DFT results

With r²SCAN, we obtain for YAu<sub>2</sub> (I4/mmm, #139) (remark: not checked against measurements) a share of the Fermi surface area (open sheets) of 100 %.
With r²SCAN, we obtain for HfOsSi (P-62m, #189) (remark: not checked against measurements; the lattice has imaginary phonons at 295 K in one or more functionals) a share of the Fermi surface area (open sheets) of 90 %, a share of the Fermi surface area (closed hole pockets) of 7 % and a share of the Fermi surface area (closed electron pockets) of 3 %.
Calculations on CaCo2Si2 (I4/mmm) with r²SCAN (remark: not checked against measurements) yield a share of the Fermi surface area (closed hole pockets) of 53 % and a share of the Fermi surface area (open sheets) of 47 %.
Calculations on LaRh<sub>3</sub>Si<sub>2</sub> (P6/mmm, #191) with r²SCAN (remark: not checked against measurements; the lattice has imaginary phonons at 295 K in one or more functionals) yield a share of the Fermi surface area (open sheets) of 76 %, a share of the Fermi surface area (closed electron pockets) of 17 % and a share of the Fermi surface area (closed hole pockets) of 7 %.
With r²SCAN, we obtain for LiNi<sub>2</sub>Si (Fm-3m, #225) (remark: not checked against measurements) a share of the Fermi surface area (open sheets) of 82 % and a share of the Fermi surface area (closed hole pockets) of 18 %.
Calculations on half-Heusler MgPdSb (F-43m) with r²SCAN (remark: not checked against measurements) yield a share of the Fermi surface area (open sheets) of 91 % and a share of the Fermi surface area (closed hole pockets) of 9 %.
Calculations on Li<sub>2</sub>PdGa (F-43m, #216) with r²SCAN (remark: not checked against measurements) yield a share of the Fermi surface area (open sheets) of 79 % and a share of the Fermi surface area (closed hole pockets) of 21 %.
With r²SCAN, we obtain for CaRh<sub>2</sub>Ge<sub>2</sub> (I4/mmm, #139) (remark: not checked against measurements) a share of the Fermi surface area (closed hole pockets) of 53 % and a share of the Fermi surface area (open sheets) of 47 %.